Crystal; Space group; System; Functional; Result
V2B3; Cmcm; dilute Mo solute; r2SCAN; "solution energy of Mo on the V site -0.64 eV; solution energy of Mo on the V site at saturation 0.02 eV; volume change per Mo atom substituting for V 3.0 Å^3"
Zn₂Zr₃O; No. 213; -; r2SCAN; "equilibrium crystal shape (ECS) elongation 1; particle flatness (Wulff model) 1; dominant facet family's share of the equilibrium crystal shape (ECS) area 40 %; mean specific surface energy of the Wulff polyhedron 1.686 J m-2; 5 nm particle formation energy -0.924 eV/atom; Wadell sphericity of the Wulff polyhedron 0.99"
Ga₂PbO₄; No. 40; -; r2SCAN; net spin moment 0.0 μB per atom
VFe₂Se₃; No. 11; scheme: MBD-FI, parts: layers; HSE06+MBD-FI (on r2SCAN+rVV10's structures); HSE06+MBD-FI exfoliation energy 21.15 meV Å⁻²